{"compound": "Zr8Fe3Pt", "space_group": "C222", "system": "[001], [010] shear strain component = +3.6%", "method": "PBEsol", "calculated band-gap energy [eV]": 0.0}
{"compound": "FeAu2In", "space_group": "Pmmm", "system": "+3% uniaxial strain along [100]", "method": "vdW-DF-C09", "calculated band-gap energy [eV]": 0.0}
{"compound": "Ge2S2TeSe", "space_group": "Pmc21", "method": "HSE06+D3(BJ)", "calculated band-gap energy [eV]": 0.0}
{"compound": "AlGaS2Se", "space_group": "Cmc21", "system": "-0.8% biaxial strain in the (010) plane", "method": "HSE06+D3", "calculated band-gap energy [eV]": 3.3}
{"compound": "PuGaSn", "space_group": "P6/mmm", "method": "v2-sregTM", "calculated band-gap energy [eV]": 0.0}
{"compound": "Cd2Mg3S3Se2", "space_group": "Imm2", "method": "mBJ", "calculated band-gap energy [eV]": 3.1}
{"compound": "HfZrTaTe6", "space_group": "R3", "method": "HSE12s", "calculated band-gap energy [eV]": 0.0}
{"compound": "PdNb2Te6", "space_group": "C2/m", "system": "uniaxial strain ε = -3% along [010]", "method": "vdW-DF-cx", "calculated band-gap energy [eV]": 0.0}